First-principles data

| crystal | space group | theory | result |
|---|---|---|---|
| NbAu₂Zn | P4/mmm, #123 | r2SCAN | distance between the nearest gold and zinc atoms 2.74 Å; distance between the nearest niobium and gold atoms 2.90 Å |
| TcAl₆ | Cmcm, #63 | r2SCAN | worst-axis ρ_0λ 47.0 ×10⁻¹⁶ Ω m² |
| KAcSnS₄ | P2₁/m, #11 | r2SCAN+rVV10 | average QTAIM charge of K 0.85 e; average QTAIM charge of Ac 2.10 e; average QTAIM charge of Sn 1.52 e; average QTAIM charge of S -1.12 e |
| KCaScBr₆ | P-31c, #163 | HSE06 | calculated direct band gap 4.84 eV; calculated SOC-corrected band gap 4.71 eV; calculated lowest direct bandgap including spin-orbit interaction 4.73 eV |
| C₁₀H₁₆ClN₃O₃ | P-1, #2 | r2SCAN+rVV10 | electron effective mass at 14° from the normal to the ac plane 11 mₑ; electron effective mass at 7° from the c axis 37 mₑ |
| La₂Au₄Ga₃Bi | P-4m2, #115 | r2SCAN | worst-axis ρ_0λ 25.7 ×10⁻¹⁶ Ω m² |
| Na₃LiU₃Se₈ | R-3m, #166 | HSE06 | calculated VBM–CBM gap 2.20 eV |
| LaTiAlGe2 | I-4m2 | r2SCAN | unscreened Drude plasma frequency ħω_p 2.09 eV; lowest unscreened intraband plasma energy over electric-field directions 1.94 eV; ħω of the lowest plasmon 15.03 eV; solar absorptance α_s (opaque) 48 %; daylight transmission at 10 nm thickness 26 %; spectral extent of optical hyperbolicity 0.00 eV |
| LaY₁₅O₂₄ | C2, #5 | r2SCAN | ratio of bulk to shear moduli (K/G) 2.30; v_l 6.74 km s⁻¹; sound velocity v_T (shear mode) 3.54 km s⁻¹; average sound velocity 3.95 km s⁻¹; θ_D 476 K; minimum lattice contribution to the thermal conductivity 1.3 W/m-K |
| KAgClF | P63mc | r2SCAN+rVV10 | electron effective mass m* 0.43 mₑ |
| Cs4La3YO8 | R-3m | r2SCAN + SOC | spin splitting of the valence band 0.00 meV; valence-band spin-splitting coefficient α 0.00 eV Å; conduction-band spin splitting 0.00 meV; spin-splitting coefficient α_CB 0.00 eV Å |
| TaFe₂Pd | P4/mmm, #123 | r2SCAN | tantalum site moment -0.70 Bohr magnetons; iron site moment 2.16 Bohr magnetons; palladium site moment -0.08 Bohr magnetons |
| Tl₂CeSb₂Se₆ | C2/m, #12 | r2SCAN+rVV10 | average volume of thallium atoms by Bader partitioning 31.5 Å³; average volume of cerium atoms by Bader partitioning 19.9 Å³; average volume of antimony atoms by Bader partitioning 22.1 Å³; average volume of selenium atoms by Bader partitioning 34.1 Å³ |
| Zr(SeO3)2 | P-3m1 | r2SCAN+rVV10 shifted to the HSE06 gap | long-wavelength index of refraction 1.89; ε_∞ 3.58; real part of the complex refractive index at 589 nm 1.93; birefringence in the long-wavelength limit 0.211; birefringence value (Δn) at λ = 589 nm 0.229; V-number 32 |
| Sc2MgHg | Fm-3m | r2SCAN | enthalpy of formation -0.27 eV atom⁻¹ |
| NaScSiS4 | P21/m | HSE06 | calculated VBM–CBM gap 2.94 eV |
| LiPaCSe | R-3m, #166 | r2SCAN shifted to the HSE06 gap | n_o(589 nm) 3.76; index of refraction along c at a wavelength of 589 nm 3.33 |
| SrLaAgAu | Amm2 | r2SCAN | distance between the nearest silver and gold atoms 3.04 Å; distance between the nearest lanthanum and silver atoms 3.20 Å; distance between the nearest strontium and gold atoms 3.24 Å |
| C₁₆H₁₄ClNO₃S | P1, #1 | r2SCAN+rVV10 | calculated direct band gap 2.71 eV |
| Ba₃Ag₂Ga₉ | Immm, #71 | r2SCAN | calculated VBM–CBM gap 0.00 eV |
| Sc₂RhIr | P4/mmm, #123 | r2SCAN | spectral extent of optical hyperbolicity 0.00 eV; average interband ε₂ between 800 and 2500 nm 54 |
| BaIn₃ | Cmcm, #63 | r2SCAN | spectral extent of optical hyperbolicity 0.00 eV; average interband ε₂ between 800 and 2500 nm 41 |
| Ca₄Rh₃ | C2/c, #15 | r2SCAN | Rh 4d electron count per atom (filled states) 8.8; Rh 4d-band center vs. E_F (occupied states) -1.97 eV |
| NaCaMnH6 | F-43m | r2SCAN | ∂E_g/∂p 1.6 meV/GPa; calculated dE_g/d ln V -0.07 eV; calculated dE_g^dir/d ln V -0.07 eV; d ln μ/d ln V of the magnetic moment μ 0.12; bulk modulus B 42.1 GPa |
| Mn₂TaGa | Fm-3m, #225 | r2SCAN | electronic density of states at the Fermi level N(E_F) 0.68 per eV per atom |
| CsTlCdF₆ | Imma, #74 | r2SCAN | average QTAIM charge of Cs 0.95 e; average QTAIM charge of Tl 1.94 e; average QTAIM charge of Cd 1.52 e; average QTAIM charge of F -0.73 e |
| Na₃Cu₄S₄ | Pbam, #55 | r2SCAN | unscreened Drude plasma frequency ħω_p 2.03 eV; lowest unscreened intraband plasma energy over electric-field directions 0.25 eV; ħω of the lowest plasmon 1.62 eV; above-plasmon transparency window width 0.00 eV; solar absorptance α_s (opaque) 75 %; daylight transmission at 10 nm thickness 80 % |
| Mg₃FeO₄ | P-1, #2 | r2SCAN+U | total magnetic moment per atom 0.00 μ_B/atom |
| C13H8N4S4 | C2/c | r2SCAN+rVV10 | distance between the nearest carbon and hydrogen atoms 1.09 Å; distance between the nearest carbon and nitrogen atoms 1.16 Å; shortest C–C distance 1.39 Å; distance between the nearest carbon and sulfur atoms 1.72 Å |
| ZnAl | R-3m, #166 | r2SCAN | enthalpy of formation 0.03 eV atom⁻¹ |
| Sc₃GaO | P6₃/mmc, #194 | r2SCAN | average volume of scandium atoms by Bader partitioning 12.6 Å³; average volume of gallium atoms by Bader partitioning 33.7 Å³; average volume of oxygen atoms by Bader partitioning 11.3 Å³ |
| Cs₃AlTe₃ | P2₁/c, #14 | r2SCAN+rVV10 | electron effective mass m* 0.95 mₑ |